First-principles data

At the TASK level, interstitial oxygen near the interface between amorphous Al2O3 and the underlying amorphous InGaZn4O7 (depth of 5.4 Å in amorphous Al2O3 from interface 2, 1 O neighbor(s) in charge state +2, 4 Al neighbor(s) in charge state -2) (remark: one site in one model; a metastable level in HSE06; the glass itself may hold the carrier; the same calculation in HSE06 missed its lab check) shows a +2/+1 CTL referenced to the VBM of amorphous InGaZn4O7 of 0.08 eV.

According to TASK, oxygen vacancy with incorporated nitrogen near the interface between amorphous HfO2 and the amorphous InGaZn4O7 beneath it (1.8 Å into the a-InGaZn4O7 from interface 1) (remark: one site in one model; a metastable level in HSE06; the glass itself may hold the carrier; includes a wider rearrangement of the stack; the same calculation in HSE06 missed its lab check) has a +3/+2 CTL referenced to the VBM of amorphous InGaZn4O7 of 1.40 eV.